How well do first-principles methods describe telluronevskite (Bi3TeSe2)?

### Lattice constant a
| source | value | notes |
|---|---|---|
| PBE+D3(BJ) | 4.298 Å | calculated |
| experiment | 4.264 Å | telluronevskite |

### Lattice constant c
| source | value | notes |
|---|---|---|
| PBE+D3(BJ) | 22.92 Å | calculated |
| experiment | 23.25 Å | telluronevskite |